Simulation summary

[HSE06 on r2SCAN geometries] amorphous In-Ga oxide (In:Ga = 1:2), O atom (bonded to 3 Ga at 1.84 to 1.92 Å), defect-free, quenched sample 3 (remark: such values missed their lab check; a learned potential made the glass): ¹⁷O C_Q = 7.19 MHz
[LAK on r2SCAN geometries] amorphous indium gallium oxide with an atomic In:Ga ratio of 1:1, O atom (bonded to 3 In; 3.29 Å from the defect) at an O vacancy holding two H (charge +2; as one H on metal and a hydroxyl; the missing O was bonded to 3 In and 1 Ga; nearest metals In at 2.0 Å, In at 2.2 Å, Ga at 2.4 Å, In at 2.8 Å and In at 3.8 Å) (remark: such values missed their lab check; a learned potential made the glass): ¹⁷O C_Q = 4.61 MHz
[r2SCAN] amorphous indium zinc oxide with an atomic In:Zn ratio of 1:5, O atom (bonded to 1 In and 3 Zn; 3.19 Å from the defect) at an O vacancy (charge 0; the missing O was bonded to 1 In and 3 Zn; nearest metals Zn at 1.5 Å, Zn at 2.0 Å, Zn at 2.4 Å, In at 2.5 Å and Zn at 3.1 Å) (remark: such values missed their lab check; a learned potential made the glass): ¹⁷O C_Q = 1.60 MHz, EFG asymmetry parameter η = 0.50
[r2SCAN] amorphous In-Ga-Zn oxide (In:Ga:Zn = 3:1:1), O atom (bonded to 2 In and 2 Ga; 2.52 Å from the defect) at an O vacancy holding two H (charge 0; as two H on metals; the missing O was bonded to 1 In and 2 Ga; nearest metals Ga at 2.0 Å, Ga at 2.2 Å, In at 2.7 Å, In at 3.4 Å and In at 3.6 Å) (remark: such values missed their lab check; a learned potential made the glass; the sign means little, as η is near 1): ¹⁷O C_Q = 2.65 MHz, EFG asymmetry parameter η = 0.93
[LAK on r2SCAN geometries] a-InGaZnO (In:Ga:Zn = 1:4:1), O atom (bonded to 2 Ga and 1 Zn; 3.50 Å from the defect) at interstitial H (charge -1; as H on metal; nearest metals Ga at 1.6 Å, Zn at 2.4 Å, Ga at 2.8 Å, Zn at 2.9 Å and Ga at 3.0 Å) (remark: such values missed their lab check; a learned potential made the glass; usually not the lowest form at this charge): ¹⁷O C_Q = 5.16 MHz
[r2SCAN] amorphous indium zinc oxide with an atomic In:Zn ratio of 2:1, O atom (bonded to 2 In and 2 Zn at 2.01 to 2.38 Å), quenched structure 7, no defects (remark: such values missed their lab check; a learned potential made the glass): ¹⁷O C_Q = 3.16 MHz, EFG asymmetry parameter η = 0.09
[r2SCAN] amorphous indium zinc oxide with an atomic In:Zn ratio of 5:1, O atom (neighbours Zn at 1.97 Å (which has 4 O), In at 2.10 Å (5 O), Zn at 2.10 Å (4 O), In at 2.33 Å (6 O); 1.61 Å from the defect) at an O vacancy (charge +2; the missing O was bonded to 1 In and 2 Zn; nearest metals Zn at 2.0 Å, Zn at 2.1 Å, In at 2.3 Å, Zn at 3.2 Å and In at 3.6 Å) (remark: such values missed their lab check; a learned potential made the glass; the sign means little, as η is near 1): ¹⁷O C_Q = -2.51 MHz, EFG asymmetry parameter η = 0.98
[HSE06 on r2SCAN geometries] a-InGaZnO (In:Ga:Zn = 1:1:2), O atom (bonded to 1 In, 2 Ga and 1 Zn at 1.84 to 2.32 Å), quenched structure 8, no defects (remark: such values missed their lab check; a learned potential made the glass): ¹⁷O C_Q = 2.96 MHz
[HSE06 on r2SCAN geometries] amorphous In-Ga-Zn oxide (In:Ga:Zn = 1:3:2), O atom (bonded to 2 Ga and 2 Zn; 3.50 Å from the defect) at an O vacancy (charge 0; the missing O was bonded to 1 In, 1 Ga and 2 Zn; nearest metals In at 1.5 Å, Zn at 1.8 Å, Ga at 2.0 Å, Zn at 2.5 Å and Ga at 3.6 Å) (remark: such values missed their lab check; a learned potential made the glass): ¹⁷O C_Q = 1.78 MHz
[LAK on r2SCAN geometries] a-InGaZnO4 (cooling rate 3 K/ps), O atom (bonded to 2 Ga and 1 Zn; 2.67 Å from the defect) at an O vacancy with one H 2.2 Å away (charge -1; as H on metal; the missing O was bonded to 2 Ga and 1 Zn; the metals nearest to the vacant site are Ga at 1.6 Å, Ga at 1.6 Å, Zn at 2.1 Å, Ga at 3.2 Å and Zn at 3.4 Å) (remark: such values missed their lab check; a learned potential made the glass; metals trap two of the electrons, and in HSE06 such forms are almost never as stable as charge +1): ¹⁷O C_Q = 4.98 MHz
[r2SCAN] amorphous gallium zinc oxide with an atomic Ga:Zn ratio of 5:1, O atom (bonded to 3 Ga at 1.84 to 2.00 Å), quenched structure 5, no defects (remark: such values missed their lab check; a learned potential made the glass): ¹⁷O C_Q = 5.53 MHz, EFG asymmetry parameter η = 0.76
[HSE06 on r2SCAN geometries] amorphous In-Ga-Zn oxide (In:Ga:Zn = 3:2:1), O atom (bonded to 2 Ga and 2 Zn; 3.21 Å from the defect) at an O vacancy (charge 0; the missing O was bonded to 3 In and 1 Zn; nearest metals In at 1.9 Å, Zn at 1.9 Å, In at 2.1 Å, In at 3.2 Å and Zn at 3.5 Å) (remark: such values missed their lab check; a learned potential made the glass; it may ionize in a larger cell): ¹⁷O C_Q = 3.15 MHz
[r2SCAN] amorphous indium zinc oxide with an atomic In:Zn ratio of 1:2, O atom (bonded to 4 Zn; 3.39 Å from the defect) at interstitial H (charge -1; as a hydroxyl; nearest metals Zn at 2.4 Å, Zn at 2.5 Å, Zn at 2.5 Å, Zn at 2.5 Å and In at 3.1 Å) (remark: such values missed their lab check; a learned potential made the glass; it may ionize in a larger cell; metals trap two of the electrons, and in HSE06 such forms are almost never as stable as charge +1; includes a lasting rearrangement of the glass): ¹⁷O C_Q = 1.29 MHz, EFG asymmetry parameter η = 0.40
[HSE06 on r2SCAN geometries] a-InGaZnO (In:Ga:Zn = 2:1:2), O atom (bonded to 3 In and 1 Zn; 2.87 Å from the defect) at interstitial H (charge -1; as a hydroxyl; nearest metals Zn at 2.5 Å, In at 2.8 Å, In at 3.0 Å, In at 3.1 Å and Zn at 3.2 Å) (remark: such values missed their lab check; a learned potential made the glass; metals trap two of the electrons, and in HSE06 such forms are almost never as stable as charge +1; the sign means little, as η is near 1): ¹⁷O C_Q = -2.99 MHz
[r2SCAN] a-InGaZnO (In:Ga:Zn = 2:3:1), O atom (bonded to 2 In, 1 Ga and 1 Zn; 3.77 Å from the defect) at interstitial H (charge -1; as a hydroxyl; nearest metals Zn at 2.2 Å, In at 2.4 Å, In at 2.6 Å, In at 2.8 Å and Ga at 3.3 Å) (remark: such values missed their lab check; a learned potential made the glass; metals trap two of the electrons, and in HSE06 such forms are almost never as stable as charge +1): ¹⁷O C_Q = -4.16 MHz, EFG asymmetry parameter η = 0.75
[r2SCAN] a-InGaZnO (In:Ga:Zn = 2:1:3), O atom (bonded to 2 In and 2 Zn at 1.88 to 2.16 Å), quenched structure 6, no defects (remark: such values missed their lab check; a learned potential made the glass): ¹⁷O C_Q = 0.81 MHz, EFG asymmetry parameter η = 0.23
[r2SCAN] a-InGaZnO (In:Ga:Zn = 1:1:4), O atom (of a hydroxyl; neighbours Zn at 1.93 Å (which has 4 O), In at 2.22 Å (7 O); H at 0.965 Å; 0.97 Å from the defect) at interstitial H (charge -1; as a hydroxyl; nearest metals Zn at 2.5 Å, In at 2.6 Å, Zn at 2.9 Å, In at 2.9 Å and Zn at 3.4 Å) (remark: such values missed their lab check; a learned potential made the glass; metals trap two of the electrons, and in HSE06 such forms are almost never as stable as charge +1; includes a lasting rearrangement of the glass; the sign means little, as η is near 1): ¹⁷O C_Q = -7.30 MHz, EFG asymmetry parameter η = 0.95
[HSE06 on r2SCAN geometries] amorphous gallium zinc oxide with an atomic Ga:Zn ratio of 1:1, O atom (bonded to 2 Ga and 2 Zn; to 2 Ga and 1 Zn without the defect; 2.50 Å from the defect) at an O vacancy with one H 2.2 Å away (charge -1; as H on metal; the missing O was bonded to 1 Ga and 3 Zn; the metals nearest to the vacant site are Ga at 1.5 Å, Zn at 1.7 Å, Zn at 1.8 Å, Zn at 2.0 Å and Ga at 3.3 Å) (remark: such values missed their lab check; a learned potential made the glass; metals trap two of the electrons): ¹⁷O C_Q = 5.14 MHz
[HSE06 on r2SCAN geometries] a-InGaZnO (In:Ga:Zn = 5:1:6), O atom (bonded to 1 In and 2 Zn at 1.90 to 2.09 Å), quenched structure 6, no defects (remark: such values missed their lab check; a learned potential made the glass): ¹⁷O C_Q = -3.38 MHz
[LAK on r2SCAN geometries] amorphous gallium zinc oxide with an atomic Ga:Zn ratio of 2:1, O atom (bonded to 1 Ga and 2 Zn; 2.78 Å from the defect) at an O vacancy holding two H (charge +2; as one H on metal and a hydroxyl; the missing O was bonded to 2 Ga and 1 Zn; nearest metals Ga at 1.8 Å, Ga at 1.9 Å, Zn at 3.2 Å, Ga at 3.4 Å and Ga at 3.5 Å) (remark: such values missed their lab check; a learned potential made the glass): ¹⁷O C_Q = 4.53 MHz
[r2SCAN] amorphous indium gallium oxide with an atomic In:Ga ratio of 2:1, O atom (bonded to 3 In and 1 Ga; 2.64 Å from the defect) at interstitial H (charge -1; as H on metal; nearest metals In at 1.8 Å, In at 2.0 Å, Ga at 2.7 Å, In at 3.5 Å and In at 3.6 Å) (remark: such values missed their lab check; a learned potential made the glass; usually not the lowest form at this charge; includes a lasting rearrangement of the glass): ¹⁷O C_Q = 1.11 MHz, EFG asymmetry parameter η = 0.81
[HSE06 on r2SCAN geometries] amorphous indium gallium oxide with an atomic In:Ga ratio of 1:5, O atom (bonded to 3 Ga; 3.04 Å from the defect) at an O vacancy holding one H (charge -1; as H on metal; the missing O was bonded to 1 In and 2 Ga; nearest metals Ga at 1.6 Å, In at 1.7 Å, Ga at 2.2 Å, Ga at 3.3 Å and In at 3.4 Å) (remark: such values missed their lab check; a learned potential made the glass; metals trap two of the electrons, and in HSE06 such forms are almost never as stable as charge +1; includes a lasting rearrangement of the glass): ¹⁷O C_Q = 5.56 MHz
[HSE06 on r2SCAN geometries] non-crystalline In2O3, O atom (bonded to 4 In; 3.26 Å from the defect) at an O vacancy (charge 0; the missing O was bonded to 4 In; nearest metals In at 2.0 Å, In at 2.2 Å, In at 2.5 Å, In at 2.5 Å and In at 3.4 Å) (remark: such values missed their lab check; a learned potential made the glass; it may ionize in a larger cell): ¹⁷O C_Q = 2.26 MHz
[LAK on r2SCAN geometries] amorphous indium zinc oxide with an atomic In:Zn ratio of 1:3, O atom (bonded to 2 In and 2 Zn; 3.16 Å from the defect) at an O vacancy holding one H (charge -1; as H on metal; the missing O was bonded to 1 In and 3 Zn; nearest metals Zn at 1.5 Å, Zn at 1.9 Å, In at 2.2 Å, Zn at 2.7 Å and Zn at 2.9 Å) (remark: such values missed their lab check; a learned potential made the glass; it may ionize in a larger cell; metals trap two of the electrons, and in HSE06 such forms are almost never as stable as charge +1; the sign means little, as η is near 1): ¹⁷O C_Q = -0.84 MHz